At the r2SCAN+D3(BJ) level, RhCs4O4 (100) [I4/m] (slab thickness = 12.9 Å) (remark: not the ground state) shows a total magnetic moment per atom of 0.3 Bohr magnetons per atom.
At the DFT (PBEsol) level, Co5NiAl6 [Immm] shows a total magnetic moment per atom of 0.1 Bohr magnetons per atom.
At the PBEsol+SOC level, a slab cut parallel to the (001) plane of CeTeCl (~8 Å thick) shows a total magnetic moment per atom of 0.3 Bohr magnetons per atom.
At the DFT (r2SCAN) level, the (110) surface of Pt4NiAu [P4/mmm] (7.8 Å film) shows a total magnetic moment per atom of 0.3 Bohr magnetons per atom.
At the DFT-LDA level, Pt3Rh3IrFe2 [Cm] (remark: not the ground state) shows a total magnetic moment per atom of 0.6 Bohr magnetons per atom.
According to DFT-LDA, Ga4Mn5V (110) [P4/mmm] (slab thickness = 6.0 Å) (remark: doubtful) has a total magnetic moment per atom of 1.2 Bohr magnetons per atom.
At the DFT (PBEsol) level, CoRhHfSc (110) [F-43m] (slab thickness = 6.7 Å) shows a total magnetic moment per atom of 0.0 Bohr magnetons per atom.
At the r2SCAN+rVV10 level, ferrous pyrophosphate [P21/c] shows a total magnetic moment per atom of 0.7 Bohr magnetons per atom.